First-principles data

TiN(100) surface carrying 8.4 adsorbed chlorine atoms per nm², with no adsorbates beforehand, reaction HCl(g) → Cl(surface) + 1/2 H2(g), 0.71 nm² supercell; rev-vdW-DF2//r2SCAN+rVV10 (remark: not checked against measurements); mean energy of reaction for building up this coverage from zero -1.19 eV